Task: estimate the r²SCAN result for C_i migration in Ta5N6 [#193] (kick-out configuration with C in place of N at the energy minimum, taken at the highest saddle for 3D migration, with 3 N and 4 Ta around C) (remark: the real crystal is probably full of vacancies, unlike this ideal one).
Answer: minimum C-N distance 1.77 angstrom, minimum C-Ta distance 1.95 angstrom, distance between the C atom and the closest N site of the perfect lattice 1.63 angstrom and jump length λ of the carbon atom 1.73 angstrom